B2* → 2 B* on Al/Rh-terminated RhAl(110)
functional: rev-vdW-DF2
remark: the barrier may be too low, as DFT didn't follow the whole path
B···B distance in the TS, breaking bond: 2.55 angstrom
rigid-slab imaginary frequency at the first-order saddle point, given as a positive number: 71 cm-1
net QTAIM charge on the adsorbate in the transition state: -0.94 e
zero-point energy contribution to the forward activation barrier: -0.04 eV

elementary step BBB* → B2* + B* on the Al-terminated (110) surface of γ-TiAl
functional: rev-vdW-DF2
remark: the saddle has no imaginary mode on a rigid slab; the surface itself rearranges
B···B distance in the TS, breaking bond: 2.50 angstrom
zero-point energy contribution to the forward activation barrier: -0.07 eV

bond cleavage in B2* to give 2 B* at the IrSi(011) surface terminated by Si atoms (Miller indices for b < a < c)
functional: rev-vdW-DF2
B···B distance in the TS, breaking bond: 3.03 angstrom
rigid-slab imaginary frequency at the first-order saddle point, given as a positive number: 155 cm-1
net QTAIM charge on the adsorbate in the transition state: 0.55 e
zero-point energy contribution to the forward activation barrier: -0.03 eV

B2* → 2 B* on Rh(211)
functional: rev-vdW-DF2
B···B distance in the TS, breaking bond: 2.00 angstrom
rigid-slab imaginary frequency at the first-order saddle point, given as a positive number: 208 cm-1
net QTAIM charge on the adsorbate in the transition state: 0.32 e
zero-point energy contribution to the forward activation barrier: -0.02 eV

reaction B2* → 2 B* on Si-terminated NiSi2(111)
functional: rev-vdW-DF2
B···B distance in the TS, breaking bond: 2.39 angstrom
rigid-slab imaginary frequency at the first-order saddle point, given as a positive number: 209 cm-1
net QTAIM charge on the adsorbate in the transition state: -1.82 e
zero-point energy contribution to the forward activation barrier: -0.05 eV

B2* → 2 B* on Mo(321)
functional: rev-vdW-DF2
B···B distance in the TS, breaking bond: 3.93 angstrom
rigid-slab imaginary frequency at the first-order saddle point, given as a positive number: 177 cm-1
net QTAIM charge on the adsorbate in the transition state: -1.41 e
zero-point energy contribution to the forward activation barrier: -0.04 eV

bond-breaking step that turns adsorbed BBB into adsorbed B2 plus boron adatom on Al/Ni-terminated NiAl(110)
functional: rev-vdW-DF2
remark: the saddle has no imaginary mode on a rigid slab; the surface itself rearranges
B···B distance in the TS, breaking bond: 2.57 angstrom
net QTAIM charge on the adsorbate in the transition state: -2.33 e
zero-point energy contribution to the forward activation barrier: -0.02 eV

bond-breaking step that turns adsorbed BBB into adsorbed B2 plus boron adatom on Al/Sc-terminated Al3Sc(111)
functional: rev-vdW-DF2
remark: the surface itself rearranges
B···B distance in the TS, breaking bond: 2.35 angstrom
rigid-slab imaginary frequency at the first-order saddle point, given as a positive number: 144 cm-1
net QTAIM charge on the adsorbate in the transition state: -4.53 e
zero-point energy contribution to the forward activation barrier: -0.05 eV